Computed values

With r2SCAN+rVV10, we obtain for a (111) slab of Sr4PtBO3N (space group P4/nmm) a surface formation energy of 0.86 J m-2.
Calculations on Mg2Ni3O6 (space group C2/m) with hybrid DFT (HSE06) (remark: the magnetic order is undecided) yield a largest atomic magnetic moment of 1.69 μB, a saturation magnetic polarisation J_s of 0.00 T and a magnetic energy difference ΔE = E_other − E_FM (lowest-energy other order) of -1 meV per magnetic atom.
Calculations on NaPb2BiS4 (space group P2/m) with r2SCAN+rVV10 yield a volume of 24.6 Å^3/atom.
With DFT (r2SCAN), we obtain for LiWP (space group P4/nmm) a ρ of 7.71 g/cc, a ΔE vs. competing phases of 117 meV per atom, a cohesive energy per atom of 4.74 eV atom⁻¹ and a N(E_F) of 0.36 per eV per atom.
Calculations on a neutral oxygen vacancy defect in Lu4MgAl6O16 (space group C2/m) (O-rich conditions) with DFT (r2SCAN) yield a formation energy E_f of 6.67 eV.
With DFT (r2SCAN), we obtain for a (001) slab of HfPt5Al (space group P4/mmm) an electron work function of 4.56 eV.
Calculations on Na5WSbSe8 (space group P-4) with r2SCAN+rVV10 yield a magnetization M of 0.00 μB/atom.
With DFT (r2SCAN), we obtain for a (0001) slab of Y3Ag2Al7 (space group R-3m) a surface formation energy of 1.25 J m-2.
With the study of doping limits (r2SCAN, against HSE06's band edges), we obtain for alpha-BiNbO4 an n-type pinning energy below the CBM of 0.86 eV and a p-type dopability limit above the valence band edge of 1.46 eV.
Calculations on ThNp3O8 (space group Pm-3m) with hybrid DFT (HSE06) yield a calculated E_g (direct) of 3.10 eV.
Calculations on KNbN2 (space group P3_121) with hybrid DFT (HSE06) yield a calculated E_g (direct) of 2.66 eV.
Calculations on Mn7Ge3O20 (space group Cm) with DFT (r2SCAN) yield an incompressibility of 117 GPa.
With a learned potential, on a structure that the potential relaxed and DFT didn't, we obtain for Pt3Sb2 (space group Pnma) a V_MLIP (MLIP-relaxed geometry, not DFT-relaxed) of 18.85 Å^3/atom, an energy of formation ΔE_f from a machine-learned interatomic potential at the geometry optimized with that potential rather than DFT of -0.199 eV atom⁻¹ and a MLP-predicted formation energy with respect to competing phases for a structure relaxed by the MLP only, without DFT of 164 meV per atom.
Calculations on KZr30Ge6Si2N10Te4 (space group P2/m) with DFT (r2SCAN) yield a formation energy from the elements of -1.29 eV atom⁻¹.
With hybrid DFT (HSE06), we obtain for GeOsS (space group Pmn21) a calculated E_g (direct) of 1.76 eV and a calculated band gap in the presence of spin-orbit coupling of 1.31 eV.
Calculations on a (201) slab of CaTh2Ge2 (space group P4/mbm) with DFT (r2SCAN) yield a surface formation energy of 1.15 J m-2.